Calculated properties

| crystal | space group | system | functional | remark | result |
|---|---|---|---|---|---|
| triclinic TaSbF$_{10}$ | P-1 | hole transport | r2SCAN+SOC | The holes are so heavy that they may hop rather than move in bands, which the calculation assumes | Seebeck coefficient at 300 K (doping 1e+18 per cm³) 772 μV/K; Seebeck coefficient at 300 K (doping 1e+19 per cm³) 574 μV/K; Seebeck coefficient at 300 K (doping 1e+20 per cm³) 377 μV/K; Seebeck coefficient at 300 K (doping 1e+21 per cm³) 190 μV/K |
| monoclinic Cu$_2$CdSnSeS$_3$ | Cm | absolute temperature 300 K | r²SCAN | - | frequency below which heat is carried in 100 nm grains (50%) 40 cm-1; frequency below which heat is carried in 100 nm grains (90%) 82 cm-1 |
| Ca2SnO4 | Pbam | holes | r2SCAN+SOC | - | Seebeck coefficient at 900 K (doping 1e+18 per cm³) 891 μV/K; Seebeck coefficient at 900 K (doping 1e+19 per cm³) 692 μV/K; Seebeck coefficient at 900 K (doping 1e+20 per cm³) 494 μV/K; Seebeck coefficient at 900 K (doping 1e+21 per cm³) 296 μV/K |
| InCr3S5 | C2/m | - | r²SCAN | - | volume 19.1 Å³ per atom |